DFT results

[r2SCAN+rVV10] hexagonal Cs2S (cesium sulfide) (P63/mmc, #194): m_e* in the ab plane = 0.74 mₑ, electron effective mass m_e* along the c direction = 0.26 mₑ